Relaxed structures from a DFT study of these cases:
- a Si vacancy with added 4 H near the interface of Si3N4 on Si(001)
- a Si vacancy near the interface of Si3N4 on Si(001)

They can include metastable forms and reference structures, such as a clean host or a free molecule. Learned potentials proposed many of the starting structures, and made any amorphous part.

A periodic cell (H22N72Si162, charge +2), relaxed in r2SCAN:
256
Lattice="11.5491 0 0 0 11.5491 0 0.5542 0.4135 28.1478" pbc="T T T"
N 6.865 3.533 0.033
N 11.407 5.027 0.11
Si 6.567 8.954 0.053
N 6.562 10.643 0.131
H 0.105 5.995 0.278
N 4.041 3.928 0.479
N 4.16 0.219 0.585
Si 9.72 0.456 0.803
Si 9.925 4.557 0.987
Si 9.721 8.469 0.976
Si 2.484 3.453 1.155
Si 5.646 3.795 1.22
Si 2.552 11.516 1.245
Si 2.813 7.72 1.324
Si 5.65 11.414 1.421
Si 5.21 7.831 1.546
Si 9.969 2.367 2.224
Si 2.125 5.66 2.347
Si 9.768 6.391 2.384
Si 5.885 5.806 2.51
Si 9.631 10.202 2.491
Si 5.997 1.915 2.583
Si 2.16 9.627 2.579
Si 2.268 1.8 2.715
Si 5.716 9.67 2.934
Si 8.04 2.156 3.726
Si 0.183 6.049 3.7
Si 0.202 2.142 3.79
Si 7.872 6.046 3.772
Si 0.096 9.879 3.767
Si 3.965 5.765 3.886
Si 7.823 9.845 3.954
Si 4.149 1.924 4.056
Si 3.836 9.731 4.218
Si 0.181 4.104 5.111
Si 7.928 4.073 5.114
Si 0.164 7.92 5.141
Si 0.164 0.218 5.192
Si 7.893 0.265 5.224
Si 7.851 7.88 5.24
Si 4.045 3.92 5.299
Si 3.949 7.692 5.313
Si 4.003 0.114 5.492
Si 9.826 4.048 6.51
Si 9.805 7.853 6.549
Si 9.808 0.172 6.594
Si 2.061 4.024 6.558
Si 6.019 4.022 6.552
Si 2.018 7.845 6.606
Si 5.927 7.836 6.591
Si 2.009 0.197 6.683
Si 6.011 0.178 6.676
Si 9.811 2.139 7.909
Si 2.055 5.927 7.946
Si 5.962 5.923 7.943
Si 9.813 5.937 7.928
Si 9.806 9.765 7.942
Si 2.037 2.145 7.978
Si 5.973 2.136 7.969
Si 5.968 9.749 7.964
Si 2.066 9.764 7.967
Si 4.006 2.144 9.282
Si 7.903 2.135 9.301
Si 11.684 2.142 9.338
Si 4.007 5.949 9.269
Si 7.88 5.937 9.288
Si 11.711 5.925 9.323
Si 7.881 9.733 9.324
Si 11.712 9.738 9.343
Si 4.016 9.764 9.294
Si 4.013 0.174 10.579
Si 7.889 0.171 10.594
Si 11.712 0.169 10.615
Si 7.871 4.048 10.688
Si 3.996 4.06 10.659
Si 11.716 4.052 10.724
Si 4.018 7.835 10.68
Si 7.883 7.809 10.706
Si 11.73 7.81 10.73
Si 2.103 0.191 11.942
Si 5.936 0.202 11.916
Si 5.908 4.069 12.018
Si 9.793 11.665 11.96
Si 2.113 4.073 12.074
Si 9.783 4.079 12.052
Si 2.123 7.815 12.103
Si 5.934 7.793 12.06
Si 9.794 7.775 12.084
Si 9.778 2.076 13.227
Si 6.032 9.824 13.233
Si 2.136 2.093 13.325
Si 5.873 2.106 13.298
Si 9.808 9.744 13.336
Si 2.081 9.84 13.307
Si 5.905 5.89 13.527
Si 2.143 5.917 13.581
Si 9.79 5.911 13.561
Si 7.839 2.021 14.521
Si 11.701 2.058 14.54
Si 4.081 9.938 14.521
Si 7.879 9.705 14.677
Si 11.721 9.733 14.699
Si 3.988 2.194 14.807
Si 7.817 5.837 14.909
Si 11.748 5.929 14.941
Si 4.054 5.915 15.061
Si 7.89 11.707 15.887
Si 11.549 11.733 15.897
Si 4.272 11.76 15.941
Si 4.167 8.163 15.961
Si 7.856 3.738 16.074
Si 11.668 3.815 16.068
Si 7.797 7.841 16.159
Si 11.848 7.939 16.237
H 1.345 0.283 16.573
Si 4.027 3.859 16.554
H 9.632 9.781 17.113
Si 9.695 0.698 17.3
Si 9.781 3.171 17.3
Si 9.765 8.295 17.316
Si 2.393 8.524 17.374
Si 6.089 11.671 17.426
Si 5.934 8.495 17.474
H 2.272 10.843 17.64
Si 6.179 3.215 17.656
Si 1.819 3.612 17.671
H 1.508 1.186 17.81
N 6.135 10.104 18.184
N 2.243 10.045 18.264
N 6.3 1.533 18.461
N 1.711 1.849 18.572
N 2.755 7.327 18.564
N 5.651 7.346 18.742
H 2.675 1.619 18.841
N 9.796 4.01 18.886
H 6.402 6.674 18.87
H 6.837 10.056 18.934
N 6.639 4.325 18.956
N 1.296 4.644 18.973
H 11.574 7.219 18.963
Si 4.182 6.798 19.425
N 11.173 9.921 19.423
Si 9.951 11.156 19.405
N 3.999 5.066 19.461
Si 1.358 7.323 19.591
Si 9.86 8.721 19.62
Si 8.214 4.078 19.691
Si 1.304 10.143 19.747
Si 11.307 4.293 19.783
N 8.785 10.087 20.124
N 10.649 0.905 20.233
Si 0.731 1.392 20.194
Si 6.429 1.675 20.237
Si 5.356 4.276 20.206
Si 2.457 4.92 20.326
H 10.009 1.672 20.426
N 7.825 2.627 20.629
N 1.67 8.748 20.557
N 5.088 2.672 20.685
N 0.518 2.98 20.688
N 1.634 11.561 20.765
N 1.744 6.353 20.893
H 4.027 10.264 20.869
N 9.312 7.774 20.983
N 8.388 5.063 21.096
H 6.14 8.648 21.057
N 4.175 7.157 21.194
N 10.943 5.099 21.289
N 6.006 0.556 21.518
H 6.532 5.745 21.62
Si 2.611 7.748 21.557
Si 8.37 9.224 21.607
N 5.781 5.07 21.679
Si 9.587 6.173 21.7
N 6.644 9.226 21.728
N 3.097 4.366 21.841
N 4.004 10.392 21.882
Si 8.299 3.603 22.013
Si 11.25 3.535 22.086
Si 4.891 1.786 22.172
Si 4.299 5.696 22.24
Si 5.719 10.565 22.307
Si 2.676 11.465 22.251
N 3.171 1.573 22.372
N 9.792 2.795 22.385
H 11.61 8.78 22.519
H 11.039 11.537 22.812
Si 2.512 3.105 22.87
N 11.319 7.973 23.058
N 2.429 8.086 23.139
N 0.825 3.044 23.234
N 8.984 9.548 23.232
N 9.286 6.431 23.427
N 7.997 3.816 23.719
N 5.446 2.032 23.822
Si 9.831 8.092 23.845
N 2.104 10.836 23.81
N 10.902 11.527 23.821
N 8.231 0.948 23.857
Si 9.11 2.419 23.914
N 4.227 5.945 23.936
Si 1.117 7.429 23.946
N 6.065 10.819 24.012
N 1.364 5.785 24.107
Si 9.237 11.086 24.188
H 4.448 7.921 24.259
Si 2.681 9.246 24.347
N 3.091 3.527 24.399
Si 6.598 0.881 24.453
Si 8.394 5.337 24.495
H 0.606 5.284 24.565
N 4.317 8.823 24.706
Si 2.831 5.204 24.768
Si 0.808 11.541 24.788
Si 11.987 2.742 24.861
N 7.045 6.308 24.898
Si 5.503 5.64 25.041
N 10.28 2.514 25.082
Si 4.478 2.795 25.088
N 1.415 8.431 25.343
Si 5.574 9.767 25.304
N 1.304 1.484 25.541
N 10.105 8.4 25.565
N 5.249 4.137 25.808
N 11.95 4.084 25.918
N 8.816 10.84 25.86
N 9.121 4.895 26.02
N 6.585 1.01 26.194
N 11.899 10.712 26.157
N 3.934 1.727 26.326
Si 10.307 3.728 26.262
N 6.991 8.843 26.292
Si 11.672 9.035 26.277
Si 8.827 9.228 26.364
N 2.819 5.338 26.505
Si 6.774 7.08 26.461
N 4.756 10.579 26.531
N 5.199 6.518 26.589
Si 5.046 0.631 27.012
Si 2.315 1.715 26.951
H 4.051 10.033 27.01
Si 8.01 11.941 27.038
Si 4.448 5.061 27.089
Si 1.422 4.574 27.176
H 10.25 3.258 27.644
Si 8.587 5.088 27.691
N 7.797 6.588 27.705
Si 12.007 11.073 27.836
N 9.045 1.329 27.906
N 2.062 3.177 27.949
H 2.986 8.317 28.042
N 11.612 9.245 28.041
N 2.043 11.881 28.004
H 7.757 2.978 28.119
H 8.394 7.316 28.087
N 8.849 9.007 28.073

A periodic cell (H22N72Si162, charge +2), relaxed in r2SCAN:
256
Lattice="11.5491 0 0 0 11.5491 0 0.5542 0.4135 28.1478" pbc="T T T"
N 6.87 3.541 0.031
Si 6.56 8.961 0.027
N 11.419 5.017 0.123
N 6.573 10.651 0.133
H 0.083 6.001 0.243
N 4.039 3.921 0.471
N 4.16 0.225 0.581
Si 9.726 0.446 0.79
Si 9.718 8.472 0.948
Si 9.924 4.555 0.973
Si 2.483 3.444 1.138
Si 5.643 3.799 1.209
Si 2.551 11.521 1.23
Si 2.812 7.724 1.317
Si 5.65 11.418 1.41
Si 5.21 7.839 1.532
Si 9.963 2.362 2.231
Si 2.126 5.664 2.343
Si 9.765 6.396 2.384
Si 5.881 5.813 2.502
Si 9.631 10.187 2.497
Si 5.997 1.92 2.579
Si 2.157 9.628 2.576
Si 2.267 1.803 2.715
Si 5.713 9.67 2.93
Si 8.036 2.158 3.729
Si 0.185 6.046 3.691
Si 0.205 2.142 3.787
Si 7.87 6.049 3.765
Si 0.095 9.881 3.761
Si 3.966 5.767 3.883
Si 7.814 9.853 3.952
Si 4.15 1.928 4.051
Si 3.831 9.741 4.213
Si 0.182 4.107 5.113
Si 7.927 4.079 5.117
Si 0.164 7.923 5.14
Si 0.163 0.22 5.196
Si 7.895 0.27 5.23
Si 7.851 7.884 5.241
Si 4.044 3.923 5.301
Si 3.955 7.693 5.312
Si 4.004 0.116 5.495
Si 9.83 4.05 6.51
Si 9.808 7.86 6.544
Si 9.809 0.174 6.596
Si 2.065 4.025 6.561
Si 6.021 4.026 6.554
Si 5.929 7.842 6.592
Si 2.02 7.853 6.603
Si 2.01 0.202 6.683
Si 6.011 0.181 6.678
Si 9.813 2.141 7.911
Si 2.061 5.932 7.947
Si 5.961 5.927 7.945
Si 9.818 5.944 7.92
Si 9.809 9.769 7.945
Si 2.039 2.147 7.983
Si 5.973 2.137 7.971
Si 2.071 9.771 7.97
Si 5.971 9.755 7.969
Si 4.01 2.147 9.286
Si 7.908 2.137 9.298
Si 11.685 2.142 9.34
Si 7.892 5.947 9.277
Si 11.714 5.932 9.321
Si 4.01 5.957 9.274
Si 7.886 9.735 9.325
Si 11.714 9.741 9.343
Si 4.02 9.768 9.298
Si 4.02 0.178 10.586
Si 7.89 0.174 10.591
Si 11.72 0.171 10.618
Si 4 4.064 10.66
Si 7.876 4.061 10.667
Si 11.721 4.054 10.72
Si 4.019 7.844 10.686
Si 7.88 7.809 10.703
Si 11.736 7.816 10.729
Si 2.106 0.194 11.949
Si 5.951 0.21 11.915
Si 5.929 4.082 12.004
Si 9.783 4.079 12.043
Si 9.797 11.667 11.956
Si 2.116 4.069 12.076
Si 2.124 7.821 12.11
Si 5.938 7.806 12.064
Si 9.796 7.777 12.077
Si 9.789 2.078 13.224
Si 6.012 9.833 13.241
Si 2.148 2.094 13.336
Si 5.894 2.133 13.279
Si 9.807 9.743 13.329
Si 2.076 9.845 13.32
Si 5.896 5.897 13.523
Si 9.789 5.909 13.548
Si 2.141 5.918 13.576
Si 7.852 2.02 14.523
Si 11.706 2.065 14.546
Si 4.082 9.941 14.527
Si 7.881 9.723 14.671
Si 11.707 9.753 14.708
Si 4.045 2.206 14.76
Si 7.813 5.837 14.902
Si 11.742 5.907 14.933
Si 4.045 5.889 15.074
Si 4.15 8.15 15.945
Si 7.938 11.711 15.909
Si 11.533 11.754 15.923
Si 4.25 0.237 15.97
Si 7.863 3.741 16.07
Si 11.701 3.813 16.08
Si 7.793 7.851 16.138
Si 11.831 7.923 16.209
H 1.263 0.345 16.644
Si 3.993 3.816 16.559
H 3.092 0.292 16.882
H 9.634 9.783 17.099
Si 9.709 0.712 17.32
Si 9.792 3.181 17.292
Si 9.755 8.3 17.315
Si 2.37 8.506 17.364
Si 6.135 11.678 17.375
Si 5.917 8.495 17.46
Si 6.169 3.208 17.645
H 1.833 10.732 17.568
Si 1.792 3.449 17.749
H 2.267 1.185 18.235
N 2.114 10.01 18.226
N 6.112 10.105 18.151
N 6.301 1.534 18.445
N 1.666 1.903 18.622
N 2.757 7.331 18.559
N 5.644 7.343 18.728
H 6.392 6.663 18.839
N 9.789 4.023 18.876
N 6.632 4.323 18.944
N 1.28 4.644 18.946
H 11.578 7.229 18.945
H 6.78 10.054 18.931
Si 4.176 6.787 19.414
Si 9.958 11.189 19.447
N 3.994 5.059 19.454
N 11.142 9.92 19.462
Si 1.355 7.314 19.582
Si 9.831 8.745 19.62
Si 8.21 4.077 19.676
Si 11.306 4.302 19.777
Si 1.275 10.132 19.762
Si 0.807 1.437 20.093
N 8.76 10.115 20.134
Si 6.425 1.673 20.222
Si 5.351 4.271 20.194
N 10.697 0.917 20.256
Si 2.438 4.89 20.301
H 10.065 1.685 20.459
N 7.819 2.629 20.622
N 1.669 8.735 20.559
N 5.094 2.672 20.684
N 0.501 3 20.692
N 1.635 11.55 20.747
N 1.745 6.337 20.879
H 4.013 10.233 20.875
N 9.288 7.787 20.981
N 8.371 5.069 21.084
H 6.113 8.612 21.101
N 4.174 7.152 21.187
N 10.925 5.116 21.286
N 6.001 0.554 21.513
Si 2.606 7.731 21.547
H 6.514 5.753 21.604
Si 8.349 9.234 21.6
N 5.775 5.064 21.674
Si 9.569 6.179 21.681
N 6.626 9.22 21.738
N 3.088 4.362 21.834
N 3.994 10.386 21.885
Si 8.282 3.611 22
Si 11.236 3.542 22.073
Si 4.878 1.785 22.153
Si 4.287 5.684 22.222
Si 2.656 11.467 22.211
Si 5.703 10.568 22.295
N 3.162 1.57 22.373
N 9.775 2.811 22.39
H 11.605 8.764 22.476
H 11.023 11.594 22.799
Si 2.495 3.1 22.854
N 11.314 7.983 23.052
N 2.429 8.074 23.132
N 0.807 3.055 23.236
N 8.969 9.558 23.232
N 9.27 6.443 23.415
N 7.978 3.827 23.717
N 5.437 2.035 23.813
Si 9.821 8.1 23.824
N 2.092 10.836 23.794
N 10.893 11.544 23.809
N 8.22 0.956 23.855
Si 9.094 2.432 23.906
N 4.217 5.941 23.926
Si 1.109 7.43 23.932
N 6.054 10.826 24.007
N 1.351 5.787 24.107
Si 9.231 11.096 24.171
H 4.437 7.927 24.256
Si 2.671 9.25 24.322
Si 6.587 0.886 24.437
N 3.075 3.524 24.392
H 0.585 5.28 24.537
Si 8.381 5.349 24.475
N 4.304 8.826 24.71
Si 2.821 5.2 24.752
Si 0.801 11.54 24.764
Si 11.969 2.741 24.853
N 7.032 6.316 24.895
Si 5.491 5.64 25.026
N 10.259 2.518 25.086
Si 4.468 2.797 25.068
N 1.41 8.431 25.332
Si 5.56 9.776 25.29
N 1.288 1.484 25.538
N 10.099 8.4 25.554
N 5.243 4.136 25.8
N 11.935 4.077 25.927
N 8.817 10.848 25.855
N 9.113 4.916 26.01
N 11.892 10.713 26.141
N 6.583 1.014 26.19
N 3.928 1.729 26.318
Si 10.289 3.739 26.25
N 6.986 8.849 26.291
Si 11.665 9.034 26.252
Si 8.824 9.233 26.346
N 2.812 5.332 26.497
Si 6.761 7.082 26.451
N 4.766 10.577 26.542
N 5.189 6.517 26.588
Si 2.308 1.714 26.931
Si 8.01 0.396 27.021
Si 5.044 0.637 26.998
H 4.026 10.048 26.983
Si 4.441 5.056 27.073
Si 1.419 4.569 27.167
H 10.199 3.286 27.644
Si 8.58 5.104 27.674
N 7.78 6.597 27.707
Si 12.008 11.066 27.815
N 9.044 1.327 27.913
N 2.058 3.172 27.945
H 2.976 8.316 28.037
N 11.612 9.243 28.027
N 2.039 11.882 27.998
H 7.75 2.985 28.1
H 8.385 7.326 28.073
N 8.846 9.013 28.062

A periodic cell (H22N72Si162, charge +1, net moment 1 μB), relaxed in r2SCAN:
256
Lattice="11.5491 0 0 0 11.5491 0 0.5542 0.4135 28.1478" pbc="T T T"
N 6.864 3.532 0.031
N 11.402 5.03 0.101
Si 6.567 8.953 0.055
N 6.559 10.641 0.126
H 0.114 5.991 0.289
N 4.042 3.931 0.477
N 4.161 0.221 0.58
Si 9.718 0.459 0.804
Si 9.924 4.56 0.988
Si 9.722 8.47 0.98
Si 2.483 3.458 1.157
Si 5.647 3.797 1.221
Si 2.553 11.516 1.244
Si 2.815 7.721 1.325
Si 5.65 11.415 1.42
Si 5.211 7.831 1.547
Si 9.969 2.369 2.221
Si 2.126 5.661 2.345
Si 9.769 6.392 2.382
Si 5.887 5.807 2.511
Si 9.632 10.207 2.488
Si 5.997 1.915 2.581
Si 2.164 9.631 2.575
Si 2.268 1.8 2.71
Si 5.718 9.674 2.932
Si 8.039 2.158 3.726
Si 0.185 6.053 3.702
Si 0.202 2.143 3.789
Si 7.873 6.048 3.774
Si 0.101 9.88 3.766
Si 3.966 5.768 3.887
Si 7.825 9.845 3.954
Si 4.148 1.925 4.056
Si 3.838 9.73 4.218
Si 0.184 4.104 5.106
Si 7.93 4.075 5.114
Si 0.167 7.923 5.139
Si 0.166 0.219 5.191
Si 7.894 0.266 5.224
Si 7.852 7.883 5.241
Si 4.046 3.922 5.298
Si 3.947 7.696 5.315
Si 4.004 0.116 5.491
Si 9.829 4.05 6.509
Si 9.809 7.855 6.549
Si 9.81 0.172 6.594
Si 2.063 4.024 6.559
Si 6.019 4.025 6.554
Si 2.02 7.843 6.609
Si 5.928 7.836 6.593
Si 2.012 0.196 6.685
Si 6.011 0.18 6.679
Si 9.812 2.142 7.908
Si 5.964 5.926 7.946
Si 9.816 5.94 7.923
Si 9.805 9.764 7.945
Si 2.038 2.146 7.981
Si 5.975 2.14 7.972
Si 2.054 5.926 7.95
Si 2.065 9.763 7.97
Si 5.969 9.751 7.967
Si 4.007 2.146 9.287
Si 7.908 2.138 9.303
Si 11.685 2.142 9.341
Si 4.008 5.949 9.273
Si 7.888 5.938 9.286
Si 11.712 5.923 9.326
Si 7.882 9.736 9.329
Si 11.714 9.739 9.346
Si 4.017 9.768 9.298
Si 4.015 0.177 10.589
Si 7.886 0.176 10.599
Si 11.711 0.169 10.621
Si 3.999 4.063 10.666
Si 7.876 4.058 10.686
Si 11.715 4.052 10.73
Si 4.018 7.837 10.685
Si 7.88 7.806 10.707
Si 11.727 7.808 10.732
Si 2.1 0.193 11.949
Si 5.943 0.209 11.922
Si 5.918 4.07 12.02
Si 9.793 11.665 11.963
Si 2.113 4.071 12.081
Si 9.784 4.074 12.06
Si 2.12 7.821 12.104
Si 5.936 7.804 12.064
Si 9.792 7.776 12.084
Si 9.775 2.071 13.239
Si 6.008 9.832 13.245
Si 2.138 2.095 13.338
Si 5.868 2.12 13.306
Si 9.796 9.742 13.341
Si 2.08 9.842 13.317
Si 5.901 5.897 13.527
Si 2.141 5.92 13.582
Si 9.789 5.913 13.565
Si 7.838 2.016 14.527
Si 11.702 2.049 14.549
Si 4.075 9.958 14.531
Si 7.871 9.716 14.677
Si 11.711 9.739 14.696
Si 4 2.18 14.8
Si 7.813 5.841 14.911
Si 11.747 5.935 14.946
Si 4.05 5.92 15.065
Si 7.882 11.709 15.91
Si 11.551 11.727 15.916
Si 4.153 8.174 15.959
Si 4.186 11.764 16.007
Si 7.853 3.739 16.073
Si 11.664 3.815 16.065
Si 7.782 7.848 16.158
Si 11.842 7.949 16.241
Si 4.023 3.851 16.539
H 1.316 11.782 16.629
H 9.626 9.782 17.121
Si 9.695 0.697 17.293
Si 9.777 3.168 17.296
Si 9.754 8.294 17.311
Si 2.385 8.537 17.38
Si 6.081 11.675 17.399
Si 5.918 8.503 17.472
Si 6.171 3.214 17.652
Si 1.815 3.601 17.663
H 1.503 1.165 17.811
H 2.602 10.857 17.789
N 6.106 10.109 18.185
N 2.254 10.046 18.29
N 6.286 1.538 18.457
N 1.702 1.837 18.571
N 2.737 7.322 18.565
N 5.638 7.349 18.741
H 2.668 1.617 18.836
H 6.377 6.658 18.838
N 9.793 4.009 18.886
H 6.827 10.063 18.915
N 6.636 4.329 18.954
N 1.295 4.632 18.972
H 11.556 7.201 18.972
Si 4.17 6.8 19.421
N 11.175 9.916 19.413
Si 9.952 11.153 19.392
N 3.996 5.067 19.462
Si 1.342 7.316 19.592
Si 9.861 8.717 19.615
Si 8.211 4.078 19.686
Si 11.305 4.288 19.78
Si 1.302 10.141 19.75
N 8.789 10.083 20.121
N 10.649 0.893 20.238
Si 0.728 1.386 20.188
Si 6.422 1.677 20.226
Si 5.356 4.281 20.203
Si 2.455 4.915 20.321
H 10.008 1.661 20.425
N 7.82 2.627 20.626
N 1.638 8.738 20.569
N 5.087 2.678 20.688
N 0.513 2.973 20.686
N 1.633 11.559 20.769
N 1.736 6.345 20.892
H 4.023 10.253 20.869
N 9.315 7.772 20.984
H 6.151 8.668 21.03
N 8.385 5.061 21.095
N 4.164 7.158 21.192
N 10.94 5.093 21.288
N 6.003 0.558 21.514
H 6.527 5.755 21.616
Si 2.597 7.741 21.556
Si 8.373 9.225 21.601
N 5.778 5.076 21.678
Si 9.585 6.17 21.698
N 6.646 9.227 21.723
N 3.094 4.366 21.84
N 4.003 10.39 21.881
Si 8.297 3.6 22.009
Si 11.247 3.53 22.082
Si 4.892 1.788 22.169
Si 4.294 5.698 22.235
Si 2.676 11.465 22.249
Si 5.719 10.566 22.301
N 3.172 1.572 22.373
N 9.789 2.791 22.384
H 11.609 8.763 22.5
H 11.038 11.535 22.81
Si 2.511 3.104 22.867
N 11.319 7.971 23.062
N 2.427 8.083 23.139
N 0.824 3.043 23.232
N 8.982 9.547 23.23
N 9.285 6.429 23.425
N 7.996 3.814 23.717
N 5.447 2.032 23.821
Si 9.829 8.091 23.843
N 2.104 10.835 23.809
N 10.902 11.525 23.819
N 8.23 0.947 23.856
Si 9.109 2.417 23.911
N 4.225 5.945 23.933
Si 1.116 7.43 23.949
N 6.065 10.818 24.007
N 1.362 5.786 24.108
Si 9.236 11.084 24.186
H 4.449 7.92 24.252
Si 2.681 9.245 24.345
N 3.089 3.526 24.397
Si 6.597 0.88 24.45
Si 8.393 5.334 24.492
H 0.605 5.282 24.566
N 4.318 8.822 24.702
Si 2.831 5.203 24.766
Si 0.807 11.54 24.786
Si 11.987 2.741 24.859
N 7.044 6.305 24.896
Si 5.501 5.64 25.037
N 10.28 2.513 25.079
Si 4.477 2.795 25.086
N 1.415 8.432 25.344
Si 5.574 9.767 25.3
N 1.304 1.484 25.539
N 10.105 8.4 25.563
N 5.247 4.138 25.805
N 11.95 4.083 25.916
N 8.815 10.838 25.858
N 9.12 4.891 26.017
N 6.584 1.009 26.191
N 11.897 10.713 26.156
N 3.933 1.727 26.323
Si 10.307 3.725 26.261
N 6.991 8.842 26.287
Si 11.671 9.036 26.278
Si 8.826 9.227 26.364
N 2.818 5.339 26.503
Si 6.773 7.079 26.457
N 4.754 10.579 26.524
N 5.198 6.519 26.584
Si 5.045 0.631 27.01
Si 2.315 1.715 26.951
H 4.056 10.031 27.01
Si 8.009 11.94 27.037
Si 4.447 5.062 27.088
Si 1.42 4.574 27.175
H 10.255 3.254 27.641
Si 8.588 5.086 27.691
N 7.798 6.587 27.698
Si 12.005 11.077 27.836
N 9.044 1.329 27.901
N 2.062 3.179 27.947
H 2.989 8.319 28.042
N 11.61 9.248 28.04
N 2.044 11.881 28
H 7.759 2.978 28.123
H 8.391 7.315 28.085
N 8.849 9.005 28.072
